{"formula": "isolated neutral Ne–Ga diatomic system", "case": "pair energy minus the sum of the isolated-atom energies, lowest state found", "xc": "scalar-relativistic CCSD(T)", "remark": "not checked against measurements", "interaction energy (0.45 Å apart) [eV]": 843.0, "interaction energy (0.5 Å apart) [eV]": 619.1, "interaction energy (0.6 Å apart) [eV]": 355.3, "interaction energy (0.8 Å apart) [eV]": 135.1, "interaction energy (0.9 Å apart) [eV]": 81.37, "interaction energy (1 Å apart) [eV]": 48.97}
{"formula": "reaction Al(dmap)I2* → AlI2* + dmap* on Al-terminated θ-CuAl2(001)", "case": "dmap: 1-dimethylamino-2-propoxide", "xc": "RPBE//rev-vdW-DF2", "remark": "this method puts whole depositions too far uphill", "reaction energy (each species adsorbed separately) [eV]": 0.12}
{"formula": "amorphous indium gallium zinc oxide with an atomic ratio of In:Ga:Zn = 1:4:1", "case": "O atom (bonded to 1 In, 1 Ga and 2 Zn; 2.65 Å from the defect) at an O vacancy holding one H (charge -1; as H on metal; the missing O was bonded to 1 In and 2 Ga; nearest metals Ga at 1.5 Å, In at 1.6 Å, Ga at 2.3 Å, Ga at 3.3 Å and Zn at 3.6 Å)", "xc": "LAK on r²SCAN geometries", "remark": "such values missed their lab check; a learned potential made the glass; metals trap two of the electrons, and in HSE06 such forms are almost never as stable as charge +1", "quadrupole coupling C_Q of ¹⁷O [MHz]": 2.19}
{"formula": "gas-phase reaction ScCl3(C2H4) → ScCl3 + C2H4", "xc": "a collision-limit estimate on r²SCAN-D4//PBE0-D3(BJ)", "remark": "not checked against measurements", "log10 of an upper bound on the high-pressure rate constant in s⁻¹ (200 °C)": 8.0, "log10 of an upper bound on the high-pressure rate constant in s⁻¹ (300 °C)": 9.5, "log10 of an upper bound on the high-pressure rate constant in s⁻¹ (400 °C)": 10.5}
{"formula": "Si–Si oxidation in Si(SiH₃)₃–SiH₃ (Si cluster model) by CH3COOOH(aq)", "case": "oxidation by a one-step mechanism, 1 mol dm⁻³ etchant, 3 explicit water molecules added", "xc": "ωB97M-V/SMD//B3LYP-D4", "remark": "this method missed its lab check", "Gibbs energy of the reactant complex relative to the separated reactants (25 °C) [kJ/mol]": 23.0, "Gibbs energy of the transition state relative to the separated reactants (2 Si-O bonds form, Si-Si breaks, O-O breaks and 3 H transfers, 25 °C) [kJ/mol]": 108.0, "Gibbs energy of the product complex relative to the separated reactants (25 °C) [kJ/mol]": -445.6}
{"formula": "polar orthorhombic (Pca21) Hf₀.₅Zr₀.₅O₂ with Si on 6.25% of the cation sites", "case": "biaxially strained (-1%) (111) film, single Hf₁₅Zr₁₅Si₂O₆₄ SQS, coherent polarization reversal through the tetragonal structure", "xc": "r²SCAN", "remark": "not checked against measurements; the tetragonal structure is distorted", "switching barrier [meV per formula unit]": 17.3, "energy of the reversed state relative to the start, with the dopants left in place [meV per formula unit]": 10.7, "spontaneous polarization (half the charge switched along c) [μC/cm²]": 38.7}
{"formula": "amorphous indium gallium zinc oxide with an atomic ratio of In:Ga:Zn = 2:1:2", "case": "Zn atom (bonded to 4 O at 1.92 to 2.05 Å), pristine structure from quench run 4", "xc": "r²SCAN", "remark": "such values missed their lab check; a learned potential made the glass", "quadrupole coupling C_Q of ⁶⁷Zn [MHz]": -14.1, "field-gradient asymmetry η": 0.68}
{"formula": "hexagonal La₃TiBi₅", "sg": "P6₃/mcm", "case": "at the r2SCAN equilibrium geometry", "xc": "HSE06 + Boltzmann transport with a constant relaxation time", "remark": "the same calculation in r2SCAN missed its lab check on Hall coefficients for a constant mean free path; without dispersion, so weakly bound layers or chains may lie too far apart; the mean Hall coefficient's sign depends on the scattering that is assumed; so anisotropic that a polycrystal's value can lie far from the mean", "ordinary weak-field Hall coefficient at 295 K (negative if electron-like) (field along a) [×10⁻¹⁰ m³/C]": 10.5, "ordinary weak-field Hall coefficient at 295 K (negative if electron-like) (field along c) [×10⁻¹⁰ m³/C]": -5.13, "ordinary weak-field Hall coefficient at 295 K (negative if electron-like) (averaged over directions) [×10⁻¹⁰ m³/C]": 5.31}
{"formula": "near-interfacial V_O defect with one H atom added, a-Al₂O₃ on a-InGaZnO₄", "case": "a-Al₂O₃ side of interface 1, d = 2.0 Å", "xc": "HISS", "remark": "one site in one model; not checked against measurements", "binding energy (positive if bound) relative to a free H atom (charge +1 before and after) [eV]": 3.73}
{"formula": "CoH(PF₃)₄(a) → CoH(PF₃)₃(a) + PF₃(a), CoSi(100), Co/Si termination", "xc": "r²SCAN+rVV10//rev-vdW-DF2", "remark": "this method puts whole depositions too far uphill; the energy of spin polarization is rev-vdW-DF2's; the slab's lower magnetic state isn't used", "reaction energy (each species adsorbed separately) [eV]": -2.86}
{"formula": "wurtzite AlN with Gd on 8.33% of the cation sites", "case": "(0001) film at +3% biaxial strain, one quasi-random Al44Gd4N48 cell, uniform polarization reversal through the layered hexagonal structure", "xc": "PBEsol", "remark": "not checked against measurements", "switching barrier [meV per formula unit]": 189.6, "energy of the reversed state relative to the start, with the dopants left in place [meV per formula unit]": 0.5}
{"formula": "polar orthorhombic (Pca21) Hf₀.₅Zr₀.₅O₂ with Ce on 6.25% of the cation sites", "case": "epitaxial constraint: polar phase (001), biaxial strain +1%, orientation of lowest energy for this phase, 1 SQS, Hf₁₅Zr₁₅Ce₂O₆₄", "xc": "r²SCAN", "remark": "not checked against measurements", "calculated band gap (counting any defect levels) [eV]": 2.31}
{"formula": "hafnon (hafnium(IV) silicate)", "case": "(v_O + Hᵢ) complex, charge 0, spin 1/2, about Cs symmetry, nucleus: Si with 1 H at 1.47 Å and 3 O at 1.62 Å, 3.18 Å from the atom with the most spin", "xc": "HSE06", "remark": "this charge is never the stable one", "net spin on the atom (in its Voronoi cell) [electrons]": 0.059, "net s spin on the atom (in its PAW sphere) [electrons]": 0.034, "net p spin on the atom (in its PAW sphere) [electrons]": 0.027, "net d spin on the atom (in its PAW sphere) [electrons]": 0.009}
{"formula": "isolated neutral K–V diatomic system", "case": "lowest-energy state found, zero impact parameter, as a function of c.m. collision energy", "xc": "scalar-relativistic PBE0", "remark": "not checked against measurements", "distance of closest approach (at 1000 eV) [Å]": 0.4806, "distance of closest approach (at 3000 eV) [Å]": 0.3195}
{"formula": "polar orthorhombic (Pca21) HfO₂ with 75% Zr on the cation sites, the dopants filling adjacent cation planes in turn, normal to the a axis", "case": "0 GPa, relaxed Zr₂₄Hf₈O₆₄ supercell, single domain, 1-axis on the long axis, 3-axis on the polarization vector as defined from cubic fluorite", "xc": "r²SCAN", "remark": "not checked against measurements", "piezoelectric constant e33 [C/m²]": -1.44, "piezoelectric constant e31 [C/m²]": -1.91, "piezoelectric constant e32 [C/m²]": -1.79, "piezoelectric constant e15 [C/m²]": -0.30, "piezoelectric constant e24 [C/m²]": 0.71}
{"formula": "free-standing (110) slab of monoclinic (P21/c) HfO₂ with 8 cation layers", "case": "nothing adsorbed on either face", "xc": "one-shot HSE06 on r²SCAN+rVV10 orbitals and geometries", "remark": "not checked against measurements", "surface energy (mean of both faces) [J/m²]": 1.52, "energy relative to the bulk monoclinic (P21/c) phase [meV per cation]": 447.9}
{"formula": "amorphous indium gallium zinc oxide with an atomic ratio of In:Ga:Zn = 1:1:2", "case": "In atom (bonded to 5 O; to 6 O without the defect; 3.31 Å from the defect) at interstitial H (charge +1; as a hydroxyl; nearest metals Ga at 2.4 Å, Zn at 2.5 Å, Ga at 3.2 Å, In at 3.3 Å and In at 3.6 Å)", "xc": "r²SCAN", "remark": "not checked against measurements; a learned potential made the glass; without the cell's charged background, about 0.2 eV higher per unit of positive charge; with the core hole its sign may differ", "initial-state In 1s binding-energy shift (relative to its element's mean in the defect-free film) [eV]": 0.03, "initial-state In 1s binding-energy shift (relative to the same atom without the defect) [eV]": 0.26}
{"formula": "zinc-blende AlAs", "sg": "F-43m", "case": "Ta on Al's site", "xc": "DD-RSH-CAM", "emission width at 300 K (electron capture at charge +1) [eV]": 0.22}
{"formula": "the reaction Ti(CH3CH(CH2)CH3)(N(CH3)2)2Cl* → Ti(CH3C(CH2)CH3)(N(CH3)2)2Cl* + H* on Al-terminated γ-TiAl(110)", "xc": "RPBE//rev-vdW-DF2", "remark": "this method puts whole depositions too far uphill", "reaction energy (each species adsorbed separately) [eV]": 0.40}
{"formula": "tetragonal (P42/nmc) HfO2 with Al on 6.25% of the cation sites and compensating vacancies on 1.56% of the O sites, with the dopants filling adjacent cation planes in turn, normal to the polar phase's c axis", "case": "stress-free, Hf30Al2O63 cell", "xc": "HSE06", "remark": "not checked against measurements; the tetragonal cell is distorted, and is tetragonal only on average", "shortest edge of the pseudocubic cell [Å]": 5.054, "middle edge of the pseudocubic cell [Å]": 5.077, "longest edge of the pseudocubic cell [Å]": 5.169}
{"formula": "low-density a-InGaZnO₄ model with ρ = 5.24 g·cm⁻³", "case": "O atom (neighbours Zn at 1.91 Å (which has 4 O), In at 2.06 Å (5 O), In at 2.10 Å (5 O); 2.82 Å from the defect) at interstitial H (charge -1; as H on metal; nearest metals Zn at 1.6 Å, In at 2.0 Å, Ga at 2.9 Å, Ga at 3.1 Å and In at 3.3 Å)", "xc": "r²SCAN", "remark": "not checked against measurements; a learned potential made the glass; usually not the lowest form at this charge; without the cell's charged background, about 0.2 eV higher per unit of positive charge; with the core hole its sign may differ", "initial-state O 1s binding-energy shift (relative to its element's mean in the defect-free film) [eV]": -1.29, "initial-state O 1s binding-energy shift (relative to the same atom without the defect) [eV]": -1.19}
{"formula": "bare (100)-oriented silicon surface with asymmetric dimers in a primitive (2×2) pattern", "case": "O atom (bonded to H and C) of intact adsorbed HCOOH, surface coverage 0.85 nm⁻²", "xc": "HSE06 ΔSCF on r²SCAN+rVV10 geometries", "remark": "at best metastable, as a reacted form is lower", "core-level O 1s binding energy (from the vacuum level of the adsorbate-free surface, calibrated to one measured line) [eV]": 537.06}
{"formula": "cleavage of the Sn–O bond in the tin-oxo resist model cluster Sn(CH₃)(OH)₂-OSn(OH)₂CH₃ by aqueous HCl", "case": "3 additional explicit water molecules, 1 M preassociated etchant, incoming ligand binds to the metal first", "xc": "PBE0-D3(BJ)/SMD//B3LYP-D4", "remark": "this method missed its lab check; the metal has fewer neighbors than in many solids, so may react far more easily than its film; the metal may hold too few waters; ωB97M-V's barriers on metals are below measured ones; forms with a further bridge, which can be much lower, were left out", "Gibbs energy barrier at 25 °C (largest rise from the reactants or any minimum reached first) [kJ/mol]": 23.2, "log10 of the Eyring rate per bond in s⁻¹ (25 °C, 1 mol/L of preassociated etchant)": 8.7}
{"formula": "antipolar orthorhombic (Pbca) HfO2 with Si on 6.25% of the cation sites and uncompensated vacancies on 1.56% of the O sites", "case": "stress-free, one quasi-random Hf30Si2O63 cell", "xc": "r²SCAN+rVV10", "remark": "not checked against measurements", "shortest edge of the pseudocubic cell [Å]": 4.980, "middle edge of the pseudocubic cell [Å]": 5.053, "longest edge of the pseudocubic cell [Å]": 5.199}
{"formula": "polar orthorhombic (Pca21) Hf₀.₅Zr₀.₅O₂ with Lu on 12.5% of the cation sites and Ta on 12.5% of the cation sites", "case": "σ = 0, single SQS configuration, Hf₁₂Zr₁₂Lu₄Ta₄O₆₄", "xc": "r²SCAN", "mean static permittivity (at fixed strain)": 24.3, "static permittivity along the long axis a (at fixed strain)": 21.2, "static permittivity along b (at fixed strain)": 26.8, "static permittivity along the polar axis c (at fixed strain)": 25.0}
{"formula": "C-substituted ZrO₂ with the tetragonal P42/nmc structure and an C cation fraction of 3.12%", "case": "σ = 0, single SQS configuration, Zr₃₁CO₆₄", "xc": "r²SCAN+rVV10", "volume per cation site [Å³]": 33.57}
{"formula": "monoclinic ZrO2", "sg": "P21/c", "case": "W on Zr's site, net spin 1 μB at charge +1 and 2 μB at charge 0", "xc": "DD-r²SCAN", "remark": "the host also self-traps holes; such barriers missed their lab check, and real ones can be far lower", "Marcus capture barrier (hole capture at charge 0) [eV]": 1.93}
{"formula": "hexagonal YNiAl", "sg": "P6̄2m", "case": "at the r2SCAN equilibrium geometry", "xc": "LAK + Boltzmann transport with a constant relaxation time", "remark": "the same calculation in r2SCAN missed its lab check on Hall coefficients for a constant mean free path; a component's sign depends on the scattering that is assumed; so anisotropic that a polycrystal's value can lie far from the mean", "ordinary weak-field Hall coefficient at 295 K (negative if electron-like) (field along a) [×10⁻¹⁰ m³/C]": 1.95, "ordinary weak-field Hall coefficient at 295 K (negative if electron-like) (field along c) [×10⁻¹⁰ m³/C]": 0.117, "ordinary weak-field Hall coefficient at 295 K (negative if electron-like) (averaged over directions) [×10⁻¹⁰ m³/C]": 1.34}
{"formula": "HN(CH₃)₂* → N(CH₃)₂* + H* on the N-terminated ε-TaN(101̄1) surface", "xc": "r²SCAN+rVV10//rev-vdW-DF2", "remark": "the same calculation in rev-vdW-DF2 missed its lab check", "activation barrier from the adsorbed reactant [eV]": 0.87, "energy of the transition state relative to the gas-phase reactant [eV]": -1.22}
{"formula": "cubic elemental tantalum (Ta)", "sg": "Im3̄m", "case": "under [110] uniaxial compressive stress", "xc": "r²SCAN", "stiffness of the softest long-wavelength acoustic wave (at 10% compressive strain) [GPa]": 14.8}
{"formula": "Al(iBu)3 adsorbed on bare Cu(111)", "case": "coverage 0.67 per nm², intact", "xc": "rev-vdW-DF2", "shortest bond from adsorbate Al to surface Cu [Å]": 2.79}
{"formula": "the reaction Ni(NO)* → Ni* + NO* on Si-terminated NiSi2(111)", "xc": "harmonic transition-state theory on RPBE//rev-vdW-DF2", "remark": "the surface itself rearranges; a lower minimum than the products' lies just after the saddle", "log10 of the backward rate constant in s⁻¹ (300 °C, per site at unit coverages)": 7.9}